Calculated properties

reaction MoHCp(CO)3* → MoHCp(CO)2* + CO* on Mo(110) precovered with 1.7 (Cp) per nm², surface cell area 1.75 nm² by harmonic transition-state theory on optB88-vdW//rev-vdW-DF2 (remark: the same calculation in rev-vdW-DF2 missed its lab check on clean surfaces' barriers; an adsorbed state may be short-lived; it may split as it lands; an earlier saddle may be higher; may be too fast, as any rise to the separated fragments isn't counted) -> log10 of the forward rate constant in s⁻¹ (200 °C) 11.6, log10 of the forward rate constant in s⁻¹ (300 °C) 11.9, log10 of the forward rate constant in s⁻¹ (400 °C) 12.1
dissociation of adsorbed CN into C* and N* on Ir(100) by harmonic transition-state theory on r²SCAN+rVV10//rev-vdW-DF2 (remark: the same calculation in rev-vdW-DF2 missed its lab check on barriers) -> log10 of the forward rate constant in s⁻¹ (200 °C) -4.0, log10 of the forward rate constant in s⁻¹ (300 °C) -1.0, log10 of the forward rate constant in s⁻¹ (400 °C) 1.1, log10 of the backward rate constant in s⁻¹ (300 °C, per site at unit coverages) -2.4
the reaction CHC(O)CHC(O)O* → CC(O)CHC(O)O* + H* on Pt(111) by harmonic transition-state theory on r²SCAN+rVV10//rev-vdW-DF2 (remark: the same calculation in rev-vdW-DF2 missed its lab check on barriers) -> log10 of the forward rate constant in s⁻¹ (200 °C) 5.5, log10 of the forward rate constant in s⁻¹ (300 °C) 6.8, log10 of the forward rate constant in s⁻¹ (400 °C) 7.8, log10 of the backward rate constant in s⁻¹ (300 °C, per site at unit coverages) 4.7
CCHCHCHCC* → CCHCHCHC* + C* on an Si-terminated (210) surface of TiSi, with the axis convention b < c < a by harmonic transition-state theory on rev-vdW-DF2 (remark: this method missed its lab check on barriers) -> log10 of the forward rate constant in s⁻¹ (200 °C) 0.5, log10 of the forward rate constant in s⁻¹ (300 °C) 2.7, log10 of the forward rate constant in s⁻¹ (400 °C) 4.3
Al(CH3)2Cl* + ZrCl4* → Al(CH3)2Cl2* + ZrCl3* over Al-terminated ZrAl3(110) in the D0_23 structure by harmonic transition-state theory on optB88-vdW//rev-vdW-DF2 (remark: the same calculation in rev-vdW-DF2 missed its lab check on barriers; the saddle is only one stage's, and another may be higher; DFT didn't follow the whole path) -> log10 of the forward rate constant in s⁻¹ (200 °C, per site at unit coverages) 1.8, log10 of the forward rate constant in s⁻¹ (300 °C, per site at unit coverages) 4.0, log10 of the forward rate constant in s⁻¹ (400 °C, per site at unit coverages) 5.5, log10 of the backward rate constant in s⁻¹ (300 °C, per site at unit coverages) 9.0
reaction Ru(C6H6)(tmm)* → Ru(CH2C(CH)CH2)(C6H6)* + H* on Ru(0001) precovered with 7.5 CO per nm², 1.59 nm² cell, tmm: trimethylenemethane by harmonic transition-state theory on RPBE//rev-vdW-DF2 (remark: may be too fast, as any rise to the separated fragments isn't counted; the reactant is unbound in this method, so this means little) -> log10 of the forward rate constant in s⁻¹ (200 °C) 12.5, log10 of the forward rate constant in s⁻¹ (300 °C) 12.6, log10 of the forward rate constant in s⁻¹ (400 °C) 12.6
decomposition of surface-bound Rh(CH2CHCH2)3 to surface-bound Rh(CH2CHCH2)2(CH2CHCH) and hydrogen adatom on Rh(100) by harmonic transition-state theory on r²SCAN+rVV10//rev-vdW-DF2 (remark: the same calculation in rev-vdW-DF2 missed its lab check on barriers; a bond is so stretched that an adsorbate may be little more than its pieces; it probably has a faster way to split) -> log10 of the forward rate constant in s⁻¹ (200 °C) 11.5, log10 of the forward rate constant in s⁻¹ (300 °C) 11.8, log10 of the forward rate constant in s⁻¹ (400 °C) 12.1, log10 of the backward rate constant in s⁻¹ (300 °C, per site at unit coverages) 5.2
reaction Al(C2H5)2(Cp)* → Al(C2H5)2* + (Cp)* on Al/Rh-terminated RhAl(110) by harmonic transition-state theory on rev-vdW-DF2 (remark: this method missed its lab check on barriers; an adsorbate's ring lies on the surface, and has nearly left its metal) -> log10 of the forward rate constant in s⁻¹ (200 °C) 7.6, log10 of the forward rate constant in s⁻¹ (300 °C) 8.8, log10 of the forward rate constant in s⁻¹ (400 °C) 9.7
reaction Al(CH3CH(CH2)CH3)2(dmap)* → Al(CH3CH(CH2)CH3)2* + dmap* on Al-terminated Ni2Al3(10-11), dmap: 1-dimethylamino-2-propoxide by harmonic transition-state theory on r²SCAN+rVV10//rev-vdW-DF2 (remark: the same calculation in rev-vdW-DF2 missed its lab check on barriers) -> log10 of the forward rate constant in s⁻¹ (200 °C) 6.3, log10 of the forward rate constant in s⁻¹ (300 °C) 7.6, log10 of the forward rate constant in s⁻¹ (400 °C) 8.5, log10 of the backward rate constant in s⁻¹ (300 °C, per site at unit coverages) 3.3, log10 of the reaction probability per collision from the gas (300 °C) 0.0
Cl transfer to the surface (SiHCl3* → SiHCl2* + Cl*) on the Si-terminated C54-TiSi2(111) slab with a preadsorbed Si adlayer of 8.8 atoms nm⁻², surface cell area 1.36 nm² by harmonic transition-state theory on optB88-vdW//rev-vdW-DF2 (remark: the same calculation in rev-vdW-DF2 missed its lab check on clean surfaces' barriers) -> log10 of the forward rate constant in s⁻¹ (200 °C) 2.7, log10 of the forward rate constant in s⁻¹ (300 °C) 4.3, log10 of the forward rate constant in s⁻¹ (400 °C) 5.5, log10 of the backward rate constant in s⁻¹ (300 °C, per site at unit coverages) 0.7, log10 of the reaction probability per collision from the gas (300 °C) -7.7
the reaction Hf(NH3)Br3* → HfBr3* + NH3* on Hf/N-terminated HfN(100) by harmonic transition-state theory on RPBE//rev-vdW-DF2 -> log10 of the forward rate constant in s⁻¹ (200 °C) 4.5, log10 of the forward rate constant in s⁻¹ (300 °C) 5.9, log10 of the forward rate constant in s⁻¹ (400 °C) 7.0
bimolecular surface reaction of WCl5 and Si(CH3)3 adsorbates to WCl4 and SiCl(CH3)3 adsorbates on the (110) face of tungsten by harmonic transition-state theory on r²SCAN+rVV10//rev-vdW-DF2 (remark: the same calculation in rev-vdW-DF2 missed its lab check on barriers; only an estimate, as no saddle converged) -> log10 of the forward rate constant in s⁻¹ (200 °C, per site at unit coverages) -14.4, log10 of the forward rate constant in s⁻¹ (300 °C, per site at unit coverages) -9.1, log10 of the forward rate constant in s⁻¹ (400 °C, per site at unit coverages) -5.3, log10 of the backward rate constant in s⁻¹ (300 °C, per site at unit coverages) -2.9
reaction Si2Cl6* → 2 SiCl3* on Si-terminated tetragonal MoSi2(112) precovered with 1.8 C6H6 per nm², surface cell area 1.65 nm² by harmonic transition-state theory on RPBE//rev-vdW-DF2 (remark: only an estimate, as no saddle converged; may be too fast, as any rise to the separated fragments isn't counted; further bonds break past the saddle; the reactant is unbound in this method, so this means little) -> log10 of the forward rate constant in s⁻¹ (200 °C) -10.6, log10 of the forward rate constant in s⁻¹ (300 °C) -6.6, log10 of the forward rate constant in s⁻¹ (400 °C) -3.8
dissociation of adsorbed SiBr2I into SiBr2* and I* on Si-terminated Mo5Si3(110) by harmonic transition-state theory on optB88-vdW//rev-vdW-DF2 (remark: the same calculation in rev-vdW-DF2 missed its lab check on barriers; further bonds break past the saddle) -> log10 of the forward rate constant in s⁻¹ (200 °C) 11.1, log10 of the forward rate constant in s⁻¹ (300 °C) 11.4, log10 of the forward rate constant in s⁻¹ (400 °C) 11.6, log10 of the backward rate constant in s⁻¹ (300 °C, per site at unit coverages) 1.8
NH3_ads + I_ads → NH2_ads + HI_ads on mixed Al/Cu-terminated η2-CuAl(001) (b < c < a) by harmonic transition-state theory on r²SCAN+rVV10//rev-vdW-DF2 (remark: the same calculation in rev-vdW-DF2 missed its lab check on barriers; a lower minimum lies just before the saddle) -> log10 of the forward rate constant in s⁻¹ (200 °C, per site at unit coverages) -6.9, log10 of the forward rate constant in s⁻¹ (300 °C, per site at unit coverages) -3.2, log10 of the forward rate constant in s⁻¹ (400 °C, per site at unit coverages) -0.7
the reaction Ni(CH2CHCH2)2* + H* → Ni(CH2CHCH2)* + CH3CHCH2* on Ni/Si-terminated NiSi(111) precovered with 2.6 H per nm², 1.16 nm² cell by harmonic transition-state theory on optB88-vdW//rev-vdW-DF2 (remark: the same calculation in rev-vdW-DF2 missed its lab check on clean surfaces' barriers; the layer rearranges into a higher form than its reference, and a lower one may exist; may be too fast, as any rise to the separated fragments isn't counted) -> log10 of the forward rate constant in s⁻¹ (200 °C, per site at unit coverages) 7.5, log10 of the forward rate constant in s⁻¹ (300 °C, per site at unit coverages) 8.6, log10 of the forward rate constant in s⁻¹ (400 °C, per site at unit coverages) 9.3
the reaction H2* → 2 H* on Al-terminated NiAl(100) by harmonic transition-state theory on rev-vdW-DF2 (remark: this method missed its lab check on barriers) -> log10 of the forward rate constant in s⁻¹ (200 °C) 8.2, log10 of the forward rate constant in s⁻¹ (300 °C) 8.5, log10 of the forward rate constant in s⁻¹ (400 °C) 8.7, log10 of the backward rate constant in s⁻¹ (300 °C, per site at unit coverages) 3.0, log10 of the reaction probability per collision from the gas (300 °C) -2.7
reaction Si3H8* → SiH3SiH2* + SiH3* on Si-terminated CoSi2(111) precovered with 3.4 acac per nm², 1.49 nm² cell, acac: acetylacetonate by harmonic transition-state theory on optB88-vdW//rev-vdW-DF2 (remark: the same calculation in rev-vdW-DF2 missed its lab check on clean surfaces' barriers; the layer has a lower arrangement that the search missed; the barrier may be too low, as DFT didn't follow the whole path) -> log10 of the forward rate constant in s⁻¹ (200 °C) -1.1, log10 of the forward rate constant in s⁻¹ (300 °C) 1.0, log10 of the forward rate constant in s⁻¹ (400 °C) 2.5, log10 of the reaction probability per collision from the gas (300 °C, if the layer doesn't block it) -11.2
reaction Ru(dmbd)(CO)3* → Ru(CO)3* + dmbd* on Al/Ru-terminated RuAl(110), dmbd: 2,3-dimethylbutadiene by harmonic transition-state theory on RPBE//rev-vdW-DF2 (remark: only an estimate, as no saddle converged) -> log10 of the forward rate constant in s⁻¹ (200 °C) 2.0, log10 of the forward rate constant in s⁻¹ (300 °C) 4.1, log10 of the forward rate constant in s⁻¹ (400 °C) 5.6, log10 of the backward rate constant in s⁻¹ (300 °C, per site at unit coverages) -6.7, log10 of the reaction probability per collision from the gas (300 °C) -12.4
SiF3CH3* dissociation to SiF2CH3* + F* over Si-terminated HfSi(210) (lattice constants b < c < a) by harmonic transition-state theory on RPBE//rev-vdW-DF2 (remark: DFT didn't follow the whole path) -> log10 of the forward rate constant in s⁻¹ (200 °C) 5.8, log10 of the forward rate constant in s⁻¹ (300 °C) 6.9, log10 of the forward rate constant in s⁻¹ (400 °C) 7.8, log10 of the backward rate constant in s⁻¹ (300 °C, per site at unit coverages) 4.0, log10 of the reaction probability per collision from the gas (300 °C) -9.5
the reaction Sc(Cp)* → Sc(cyclo[CCHCHCHCH])* + H* on Al/Sc-terminated Al3Sc(111) precovered with 6.9 Sc per nm², 1.16 nm² cell by harmonic transition-state theory on RPBE//rev-vdW-DF2 (remark: the program warned about an electronic state) -> log10 of the forward rate constant in s⁻¹ (200 °C) 5.0, log10 of the forward rate constant in s⁻¹ (300 °C) 6.2, log10 of the forward rate constant in s⁻¹ (400 °C) 7.1, log10 of the backward rate constant in s⁻¹ (300 °C, per site at unit coverages) 1.6